Simulation summary

Formula, Space group, System, Functional, Closest C-Si contact [Å], Distance from C to the nearest occupied ideal Si lattice site [Å], Distance from C to the nearest Si vacancy [Å]
NbSi2, P6222, "C trapped at a vacancy of Si, C next to 3 Si", r2SCAN meta-GGA, 1.91, 1.65, 1.8